Calculated properties

Q: What does GGA-PBE give for β-quartz GeO2 (space group P6222)?
A: The theoretical energy band gap is 3.28 eV.
Experiment gives GeO2 (amorphous) an optical gap of 5.6 eV (absorption edge, fused glass).

Task: estimate the r2SCAN meta-GGA result for GeSi2O6 (space group No. 21) ((010) plane strained biaxially by +1%).
Answer: theoretical energy band gap 5.29 eV

Q: What does HSE06 hybrid DFT give for CaMgCl4 (space group No. 12) (ordered, space group C2/m, 50% unlike pairs)?
A: The theoretical energy band gap is 6.32 eV.

Q: What does rev-vdW-DF2 give for WGeO4 (space group No. 123)?
A: The theoretical energy band gap is 0.00 eV.